Computed values

| Formula | Space group | Theory | Total magnetic moment per atom [μB/atom] |
|---|---|---|---|
| tetragonal CoMnGe4 | I4/m | r2SCAN | 0.15 |